Calculated properties

Indium on the silicon site in Fe2MnSi (Fm-3m) (on 1 of 8 sublattice sites) was studied in HSE06 (remark: doubtful: the result may owe much to the strain of another method's geometry), where its density of states within about 0.4 eV of the Fermi level equals 0.438 states/eV per atom, its spin polarisation near the Fermi level equals -38.21 %, its net spin moment of the cell equals 65.96 μB and its largest spin moment on one atom equals 3.485 μB. Within HSE06, a (10-10) film of Ca2Cu3 (about 11 Å thick, with Eu for the outermost Ca) (remark: doubtful) is found to have a density of states within about 0.2 eV of the Fermi level of 0.454 states/eV per atom. Within SG4, bismuth on the mercury site in ordered Mg0.5Cd0.25Hg0.25Se (I-42m) (on 1 of 4 sublattice sites) is found to have a substitution energy of 1.29 eV. PdRhSrP2 (I-4m2) was studied in PBEsol, where its elastic constant C33 equals 215.6 GPa, its elastic constant C44 equals 74.07 GPa, its Poisson's ratio (Hill average) equals 0.381, its longitudinal speed of sound in a polycrystal equals 4.803 km/s, its transverse speed of sound in a polycrystal equals 2.104 km/s and its elastic Debye temperature equals 277.3 K. Within PBEsol, indium on the silicon site (9-fold site) in Ni6LaSi4 (P-6m2) (on 1 of 12 sublattice sites) is found to have a substitution energy of 2.04 eV. A neutral Lu vacancy in KLuW2O8 (C2/c) (48-atom cell) was studied in HSE06, where its computed gap between filled and empty levels equals 0.329 eV, its net spin moment of the cell equals 1 μB and its largest spin moment on one atom equals 0.701 μB. The (110) surface of RbAlS2 (Ama2) (10.5 Å film) was studied in N12 (remark: doubtful: it includes the strain energy of another functional's geometry), where its surface energy equals 0.49 J/m². Ir substituting for Ge in Fe3Ge (Pm-3m) (1 in 8) was studied in PBEsol+DMFT, where its largest lasting moment of a d shell in the paramagnet equals 1.553 μB and its largest instantaneous moment of a d shell equals 2.201 μB. Ga2BN2As (Imm2) was studied in SevenNet-0 (machine-learned potential), where its volume equals 12.7 Å³ per atom. A neutral La interstitial in Ba3LaAg4 (P4/mmm) (32-atom cell, from the pure elements) was studied in r2SCAN, where its formation energy equals 1.99 eV. Within PBEsol, a neutral Sn vacancy in CuSnSb (P3m1) (27-atom cell) is found to have a density of states within about 0.4 eV of the Fermi level of 0.439 states/eV per atom. Within PBEsol, ordered Ga0.25Al0.75As0.5Sb0.25P0.25 (Pm) is found to have a mean electron effective mass of 0.18 electron masses. Within r2SCAN, AlGa5P3As3 (P3m1) is found to have a computed widest gap near the Fermi level of 1.367 eV and a computed gap between filled and empty levels of 1.367 eV. Within MS2, MgBa2S2I2 (I4/mmm) is found to have a volume of 32.0 Å³ per atom. A (110) film of TiRh2Al3 (about 8 Å thick (on the ordered crystal's own axes), with Ru for the outermost Al) was studied in PBEsol, where its mean distance to the nearest neighbour equals 2.451 Å, its height between the outermost atoms equals 6.684 Å and its distance from a replaced site to the nearest atom of the rest of the film equals 2.324 Å. Within r2SCAN, the (001) surface of Ta2RuPt (C2/m) (4.8 Å film) (remark: doubtful) is found to have a density of states within about 0.2 eV of the Fermi level of 0.995 states/eV per atom.